Simulation summary

DFT (PBE) gives KMnAlH7 [Cmme] a net magnetic moment μ of 0.00 μ_B/atom.